Relaxed structures from a DFT study of these cases:
- interstitial Ar in Mo3Si (Pm-3n)
- a neutral Mo vacancy in Mo3Si (Pm-3n)
- Ar trapped at a vacancy of Mo in Mo3Si (Pm-3n)
- a neutral Si vacancy in Mo3Si (Pm-3n)
- Ar trapped at a vacancy of Si in Mo3Si (Pm-3n)
- Ar migration by the interstitial mechanism in Mo3Si (Pm-3n)

They can include metastable forms, forms that only their symmetry keeps from distorting, and reference structures, such as a clean host or a free molecule. Many lattices were held, and may come from another functional. Learned potentials proposed many of the starting structures, and made any amorphous part.

A supercell (1 Ar, 96 Mo and 32 Si atoms), relaxed in r2SCAN:
129
Lattice="9.778 0 9.778 0 9.778 9.778 0 -9.778 9.778" pbc="T T T"
Mo 1.188 -0.017 2.358
Mo 0.005 -2.443 3.655
Mo 2.093 1.227 4.533
Mo 2.45 -1.237 4.888
Mo 0.005 -2.439 6.111
Ar 3.668 1.226 6.11
Mo 1.229 -4.901 7.34
Si 2.401 -2.524 7.344
Mo 1.206 0.006 7.335
Mo 6.126 -0.003 7.335
Mo 1.202 4.965 7.342
Si 2.214 2.672 7.566
Mo 3.671 -0.351 7.687
Mo 0.013 -7.329 8.55
Mo 4.907 -2.532 8.586
Mo 0.001 -2.439 8.567
Mo 4.884 2.441 8.57
Mo 2.439 -6.116 9.765
Mo 2.435 -3.684 9.801
Mo 7.331 -1.233 9.774
Si 0.007 0.003 9.781
Mo 2.423 1.214 9.808
Mo 7.327 1.222 9.773
Mo 2.443 6.127 9.783
Mo 2.428 -1.256 9.864
Si 4.929 -0.011 9.863
Mo 2.434 3.688 9.854
Mo 4.9 -2.471 11.015
Mo 4.879 2.444 10.997
Si 2.433 -7.292 12.136
Mo 1.211 -4.891 12.226
Mo 3.666 -4.894 12.228
Mo 6.125 -4.895 12.224
Si 7.335 -2.447 12.22
Mo 1.218 -0.002 12.243
Mo 3.662 -0.004 12.234
Mo 6.106 -0.005 12.235
Mo 8.539 -0.009 12.2
Si 2.45 2.432 12.244
Si 7.301 2.443 12.208
Mo 1.229 4.899 12.23
Mo 3.667 4.888 12.226
Mo 6.106 4.881 12.212
Si 2.447 7.341 12.22
Si 2.447 -2.459 12.254
Mo 4.884 -7.338 13.431
Mo 0.005 -2.453 13.449
Mo 0.021 2.446 13.439
Mo 4.884 2.448 13.445
Mo 9.69 2.462 13.414
Mo 4.897 7.258 13.426
Mo 4.893 -2.431 13.451
Mo 7.417 -6.076 14.65
Si 4.899 -4.805 14.622
Mo 2.44 -6.096 14.665
Mo 2.447 -3.669 14.678
Mo 7.359 -3.649 14.657
Mo 2.439 -1.22 14.671
Mo 7.321 -1.215 14.661
Si 0.021 0.014 14.673
Si 4.882 0.006 14.672
Si 9.699 -0.043 14.657
Mo 2.449 1.224 14.672
Mo 7.323 1.228 14.663
Mo 2.446 3.665 14.664
Mo 7.31 3.671 14.667
Si 0.031 4.905 14.668
Si 4.883 4.868 14.679
Si 9.774 4.886 14.671
Mo 2.455 6.115 14.67
Mo 7.338 6.096 14.665
Mo 5.249 -6.975 15.889
Mo 0.001 -2.443 15.889
Mo 4.894 -2.434 15.897
Mo 4.883 2.439 15.889
Mo 0.01 2.45 15.882
Mo 9.746 2.467 15.882
Mo 4.911 7.301 15.897
Mo 3.675 -4.86 17.133
Mo 8.573 -4.863 17.122
Mo 6.146 -4.805 17.129
Si 2.458 -2.424 17.106
Si 7.348 -2.414 17.11
Mo 1.224 -0.005 17.108
Mo 3.668 0.005 17.106
Mo 6.109 0.002 17.114
Mo 8.559 0.011 17.109
Si 2.451 2.438 17.107
Si 7.312 2.439 17.099
Mo 3.672 4.878 17.116
Mo 6.115 4.866 17.112
Mo 8.54 4.894 17.114
Si 7.33 7.33 17.108
Si 7.418 -7.323 17.158
Mo 4.89 -2.423 18.34
Mo 4.892 2.439 18.333
Mo 9.769 7.339 18.33
Mo 9.701 2.453 18.353
Mo 2.442 -1.226 19.535
Mo 7.343 -1.215 19.549
Si 4.876 0.006 19.535
Mo 2.44 1.218 19.544
Mo 7.328 -6.098 19.554
Si 4.885 -4.887 19.551
Si 9.775 -4.886 19.559
Mo 7.339 -3.654 19.563
Mo 7.332 1.222 19.553
Mo 7.325 3.662 19.567
Si 4.886 4.857 19.571
Si 9.773 4.893 19.561
Mo 7.339 6.098 19.559
Mo 9.751 -7.322 20.763
Mo 9.772 -2.45 20.788
Mo 4.892 -2.45 20.765
Mo 4.888 2.435 20.782
Mo 9.773 2.448 20.792
Mo 9.772 7.328 20.769
Mo 6.131 -0.009 21.926
Mo 8.543 -4.883 21.997
Si 7.337 -2.449 21.996
Mo 3.658 -0.021 21.97
Mo 8.57 -0.001 21.996
Si 7.334 2.441 22.006
Mo 8.569 4.895 21.994
Si 5.115 -0.23 24.215
Mo 7.408 -1.241 24.437
Mo 7.363 1.231 24.423
Mo 8.553 0.003 26.878
Si 9.763 0.003 29.303

A supercell (1 Ar, 95 Mo and 32 Si atoms), relaxed in r2SCAN:
128
Lattice="9.778 0 9.778 0 9.778 9.778 0 -9.778 9.778" pbc="T T T"
Ar 1.22 0.003 2.447
Si 4.879 -0.001 4.882
Mo 2.482 -1.227 4.971
Mo 2.483 1.226 4.971
Mo 0.006 -2.448 6.117
Mo 0.006 2.447 6.117
Mo 1.223 -4.89 7.333
Si 2.444 -2.446 7.346
Mo 6.116 -0.001 7.33
Si 2.445 2.445 7.346
Mo 1.223 4.888 7.333
Mo 1.235 -0.001 7.373
Mo 3.675 -0.001 7.377
Mo 0.006 -7.331 8.55
Mo 0.005 7.33 8.549
Mo 4.885 -2.444 8.558
Mo 4.886 2.443 8.558
Mo 2.437 -6.103 9.773
Si 4.885 -4.891 9.777
Mo 2.445 -3.666 9.781
Mo 2.451 -1.221 9.79
Mo 7.338 -1.233 9.768
Si 4.91 -0.001 9.794
Mo 2.451 1.22 9.79
Mo 7.338 1.231 9.768
Mo 2.445 3.664 9.781
Si 4.885 4.89 9.777
Mo 2.437 6.102 9.773
Mo 4.898 -2.44 11.002
Mo 4.898 2.439 11.002
Si 2.47 -7.251 12.222
Mo 3.667 -4.876 12.222
Mo 6.11 -4.886 12.222
Mo 1.212 -4.849 12.222
Si 2.444 -2.431 12.222
Si 7.34 -2.442 12.222
Mo 1.222 -0.001 12.222
Mo 3.682 -0.001 12.222
Mo 6.167 -0.001 12.222
Mo 8.601 -0.001 12.222
Si 2.444 2.43 12.222
Si 7.34 2.441 12.222
Mo 1.211 4.848 12.222
Mo 3.667 4.875 12.222
Mo 6.11 4.885 12.222
Si 2.469 7.251 12.221
Mo 9.739 -2.529 13.448
Mo 4.898 -2.44 13.442
Mo 4.898 2.439 13.442
Mo 9.739 2.528 13.448
Mo 4.883 -7.326 13.455
Mo 4.883 7.324 13.455
Mo 2.437 -6.103 14.671
Mo 7.336 -6.112 14.666
Si 4.885 -4.891 14.667
Mo 2.445 -3.665 14.664
Mo 7.323 -3.678 14.671
Mo 2.451 -1.221 14.655
Mo 7.338 -1.233 14.676
Si 4.91 -0.001 14.65
Mo 2.451 1.22 14.655
Mo 7.338 1.231 14.676
Mo 2.445 3.664 14.663
Mo 7.323 3.677 14.671
Si 4.885 4.89 14.667
Mo 2.437 6.102 14.671
Mo 7.336 6.111 14.666
Si 9.752 -0.001 14.756
Mo 4.898 -7.33 15.896
Mo 4.886 -2.444 15.886
Mo 4.886 2.443 15.886
Mo 4.898 7.329 15.896
Si 7.336 -7.333 17.112
Mo 3.666 -4.89 17.111
Mo 6.112 -4.89 17.111
Mo 8.552 -4.89 17.111
Si 2.444 -2.446 17.098
Si 7.336 -2.447 17.11
Mo 1.235 -0.001 17.072
Mo 3.675 0 17.067
Mo 6.116 -0.001 17.114
Mo 8.55 -0.001 17.127
Si 2.444 2.445 17.098
Si 7.336 2.445 17.11
Mo 3.666 4.888 17.111
Mo 6.112 4.888 17.111
Mo 8.552 4.888 17.111
Si 7.336 7.331 17.112
Mo 4.898 -2.449 18.327
Mo 9.776 -2.441 18.337
Mo 4.897 2.447 18.327
Mo 9.776 2.439 18.337
Mo 2.482 -1.228 19.474
Mo 2.482 1.226 19.474
Mo 7.323 -6.101 19.551
Si 9.776 -4.876 19.553
Mo 7.336 -3.667 19.556
Mo 7.322 -1.22 19.559
Si 4.879 -0.001 19.562
Si 9.775 -0.001 19.571
Mo 7.322 1.219 19.559
Mo 7.336 3.666 19.556
Si 9.776 4.875 19.553
Mo 7.323 6.1 19.551
Mo 9.739 -7.251 20.774
Mo 4.883 -2.454 20.767
Mo 9.771 -2.433 20.778
Mo 9.77 2.432 20.778
Mo 4.883 2.452 20.767
Mo 9.74 7.25 20.774
Mo 8.543 -4.843 22
Si 7.312 -2.428 22
Mo 3.611 -0.001 22
Mo 6.056 -0.001 22
Mo 8.536 -0.001 22
Si 7.312 2.426 22
Mo 8.543 4.842 22
Mo 9.77 -2.433 23.222
Mo 9.77 2.432 23.222
Si 9.776 -4.876 24.447
Mo 7.322 -1.22 24.441
Si 9.775 -0.001 24.429
Mo 7.322 1.219 24.441
Si 9.776 4.875 24.446
Mo 9.777 -2.441 25.663
Mo 9.776 2.439 25.663
Mo 8.55 -0.001 26.874
Si 9.752 -0.001 29.246

A supercell (1 Ar, 96 Mo and 31 Si atoms), relaxed in r2SCAN:
128
Lattice="9.778 0 9.778 0 9.778 9.778 0 -9.778 9.778" pbc="T T T"
Mo 1.23 0.003 2.536
Mo 2.449 -1.226 4.899
Si 4.888 0 4.89
Mo 2.448 1.225 4.898
Mo 1.225 -4.879 7.328
Si 2.442 -2.442 7.335
Mo 1.223 0 7.336
Mo 3.665 0 7.338
Mo 6.108 0 7.32
Si 2.443 2.442 7.334
Mo 1.226 4.878 7.328
Mo 4.88 -2.448 8.553
Mo 4.881 2.448 8.553
Mo 2.453 -6.107 9.778
Si 4.887 -4.889 9.778
Mo 2.441 -3.664 9.778
Mo 2.443 -1.224 9.778
Mo 7.253 -1.232 9.778
Si 0 -0.001 9.778
Si 4.877 0.001 9.778
Mo 2.443 1.224 9.778
Mo 7.263 1.23 9.778
Mo 2.442 3.664 9.778
Si 4.888 4.889 9.778
Mo 2.455 6.106 9.778
Mo 4.88 -2.448 11.003
Mo 4.881 2.448 11.003
Si 2.444 -7.328 12.228
Mo 1.225 -4.879 12.228
Mo 3.664 -4.889 12.225
Mo 6.112 -4.889 12.225
Si 2.443 -2.443 12.221
Si 7.328 -2.447 12.228
Mo 1.223 0 12.22
Mo 3.665 0 12.218
Mo 6.108 0 12.236
Si 2.443 2.443 12.221
Si 7.33 2.448 12.226
Mo 1.226 4.878 12.228
Mo 3.665 4.888 12.225
Mo 6.113 4.889 12.225
Si 2.445 7.329 12.23
Mo 8.545 0.003 12.3
Mo 4.887 -7.33 13.444
Mo 9.776 -2.458 13.45
Mo -0.001 -2.441 13.442
Mo 4.888 -2.448 13.443
Mo -0.001 2.441 13.443
Mo 4.889 2.448 13.443
Mo 9.776 2.458 13.448
Mo 4.887 7.329 13.444
Mo 2.446 -6.114 14.668
Mo 7.33 -6.114 14.666
Si 4.888 -4.889 14.667
Si 9.777 -4.889 14.667
Mo 2.446 -3.665 14.665
Mo 7.33 -3.665 14.669
Mo 2.449 -1.226 14.657
Mo 7.327 -1.226 14.676
Si 4.888 0 14.666
Si 9.775 0 14.683
Mo 2.448 1.225 14.658
Mo 7.327 1.225 14.675
Mo 2.446 3.665 14.666
Mo 7.33 3.664 14.668
Si 4.888 4.889 14.667
Si 9.777 4.889 14.667
Mo 2.446 6.113 14.668
Mo 7.33 6.113 14.665
Mo 4.888 -7.33 15.891
Mo 4.887 -2.449 15.89
Mo 9.777 -2.441 15.892
Mo 4.887 2.448 15.89
Mo 9.777 2.441 15.89
Mo 4.888 7.33 15.891
Mo 1.231 0.003 17.018
Si 7.33 -7.329 17.108
Mo 3.665 -4.89 17.109
Mo 6.113 -4.889 17.109
Mo 8.552 -4.88 17.107
Si 2.446 -2.45 17.105
Si 7.333 -2.443 17.112
Mo 3.671 0 17.093
Mo 6.111 0 17.115
Mo 8.553 0 17.115
Si 7.333 2.443 17.111
Si 2.445 2.45 17.106
Mo 3.664 4.89 17.109
Mo 6.112 4.889 17.109
Mo 8.552 4.879 17.107
Si 7.328 7.33 17.106
Mo 9.773 -7.25 18.323
Mo 4.897 -2.449 18.33
Mo 9.777 -2.442 18.332
Mo 4.896 2.449 18.33
Mo 9.776 2.441 18.332
Mo 9.771 7.236 18.317
Ar 0.084 -0.06 19.546
Mo 7.323 -6.109 19.556
Si 9.777 -4.872 19.556
Mo 7.334 -3.667 19.556
Mo 2.541 -1.24 19.556
Mo 7.333 -1.224 19.556
Si 4.899 0.001 19.556
Mo 2.532 1.241 19.556
Mo 7.333 1.224 19.556
Mo 7.333 3.666 19.556
Si 9.777 4.87 19.556
Mo 7.32 6.107 19.556
Mo 9.772 -7.252 20.789
Mo 4.897 -2.449 20.782
Mo 9.776 -2.442 20.78
Mo 4.896 2.449 20.782
Mo 9.776 2.441 20.78
Mo 9.771 7.238 20.795
Mo 8.552 -4.88 22.005
Si 7.333 -2.443 22
Mo 3.67 0 22.019
Mo 6.111 0 21.997
Mo 8.553 0 21.997
Si 7.333 2.443 22
Mo 8.552 4.88 22.005
Mo 7.327 -1.226 24.436
Si 9.775 0 24.429
Mo 7.327 1.225 24.437
Mo 9.776 -2.459 25.662
Mo 9.776 2.458 25.663
Mo 8.544 0.003 26.81
